Simulation summary

crystal  space group  system  functional  remark  result
wurtzite gallium mononitride  -  H interstitial paired with substitutional In on the Ga site, net spin 1 μB at charge 0 and 0 μB at charge -1, in a metastable form at charge 0  hybrid DFT (HSE06)  one charge is never the lowest (negative U); the pair isn't bound at some charges; such barriers missed their lab check, and real ones can be far lower  classical electron-capture energy barrier from the crossing of the configuration-coordinate curves, initial charge 0 0.03 eV; non-radiative electron-capture barrier by Marcus theory, starting from charge state 0 0.05 eV; classical hole capture barrier at charge -1 from the configuration coordinate diagram 0.81 eV; activation barrier for capture of a hole at charge -1, Marcus model 0.32 eV
rutile titanium(IV) oxide  P4$_{2}$/mnm, no. 136  substitutional Cu on the Ti site, net spin 5 μB at charge +2 and 4 μB at charge +1, in a metastable form at charge +1  DD-r²SCAN  the same atoms are lower as another defect; depends on the cell's size; from an extrapolated curve; such barriers missed their lab check, and real ones can be far lower  classical electron-capture energy barrier from the crossing of the configuration-coordinate curves, initial charge +2 0.99 eV; non-radiative electron-capture barrier by Marcus theory, starting from charge state +2 0.85 eV
monoclinic hafnium dioxide  P2$_{1}$/c, no. 14  vacant O site paired with substitutional Mg on the Hf site, on the O site with 4 Hf neighbours at a mean 2.20 Å, net spin 1 μB at charge -1 and 0 μB at charge -2, in a metastable form at charge -1  DD-r²SCAN  such barriers missed their lab check, and real ones can be far lower  classical electron-capture energy barrier from the crossing of the configuration-coordinate curves, initial charge -1 0.14 eV; non-radiative electron-capture barrier by Marcus theory, starting from charge state -1 0.13 eV
wurtzite AlN  P63mc  Zn on Al's site next to a vacancy of N, net spin 1 μB at charge -1 and 0 μB at charge -2  hybrid DFT (HSE06)  such barriers missed their lab check, and real ones can be far lower  classical electron-capture energy barrier from the crossing of the configuration-coordinate curves, initial charge -1 0.12 eV; non-radiative electron-capture barrier by Marcus theory, starting from charge state -1 0.12 eV